Computed values

crystal; space group; case; functional; remark; E_surf [J m-2]
ScYAsTe(11-20) surface; R3m, rhombohedral; 6.0 Å film; DFT (LDA); doubtful: it includes the strain energy of another functional's geometry; 1.22
Ru7Co; P-6m2; (11-20) surface, 6.7 Å film; DFT-r2SCAN; doubtful; 3.31
SnSe3(1 0 0) surface; P21/m, monoclinic; 11.2 Å film; MS1; -; 0.12
M-type TaGdO4(1 1 0) surface; C2/c, monoclinic; 4.8 Å film; DFT-PBEsol; -; 1.06
WPt3Ni; C2/c; (110) surface, 8.4 Å film; DFT-HSE06; doubtful: it includes the strain energy of another functional's geometry; 2.33
TaVMoC2; R3m; (11-20) surface, 9.1 Å film; DFT-HSE06; doubtful: it includes the strain energy of another functional's geometry; 3.20
CrNb2TaN2(1 0 0) surface; P4/nmm, tetragonal; 9.2 Å film; DFT-PBEsol; -; 2.89
In3Al2AsSb4; C2; (100) surface, 5.0 Å film; DFT-PBEsol; -; 0.73
Ru3Nb2Ti(1 1 0) surface; P4/mmm, tetragonal; 10.7 Å film; DFT-HSE06; doubtful: it includes the strain energy of another functional's geometry; 2.45
RuV3(1 1 0) surface; Fm-3m, cubic; 4.2 Å film; PET-OMAD-S (machine-learned potential); -; 2.74
Mg3Sr4(1 0 1) surface; I4/mmm, tetragonal; 8.1 Å film; r²SCAN+D3(BJ)-ATM+SOC; doubtful: it includes the strain energy of another functional's geometry; 0.58
Mo2WSi6(0 0 1) surface; Fmmm, orthorhombic; 20.3 Å film; HSE12+SOC; doubtful: it includes the strain energy of another functional's geometry; 2.58
PtHfGe(0 0 1) surface; Pnma, orthorhombic; 15.3 Å film; r²SCAN+rVV10; -; 2.44
FeAl3; P42/mnm; (001) surface, 9.4 Å film; PET-OMat-S (machine-learned potential); -; 2.05
Cu2O(1 0 0) surface; Cmcm, orthorhombic; 5.5 Å film; MACE-MPA-0 (machine-learned potential); -; 0.80
InPt2La2(1 0 0) surface; P4/mbm, tetragonal; 7.8 Å film; PET-MAD-S 1.6 (machine-learned potential); -; 1.22
BeCd2ZnS4; R3m; (11-20) surface, 5.8 Å film; vdW-DF2; doubtful: it includes the strain energy of another functional's geometry; 0.32
AlCu2Ba(10-10) surface; R-3m, rhombohedral; 6.2 Å film; HSEsol; doubtful: it includes the strain energy of another functional's geometry; 1.11
NiAs-type BaO(11-20) surface; P63/mmc, hexagonal; 15.0 Å film; DFT-HSE06; -; 0.61
La2CuZnSi2; P-6m2; (11-20) surface, 4.2 Å film; DFT-r2SCAN; -; 1.28
In3Ir(0 1 0) surface; Cmcm, orthorhombic; 9.6 Å film; DFT-r2SCAN; -; 0.85
MoW9Ta2(10-10) surface; P-3m1, trigonal; 11.6 Å film; EAM (force field); -; 2.88
RhPt2Zn; I4/mmm; (100) surface, 7.7 Å film; PET-OMat-S (machine-learned potential); -; 1.76
NiPd3Co3(11-20) surface; R3m, rhombohedral; 5.2 Å film; DFT-PBEsol; -; 2.13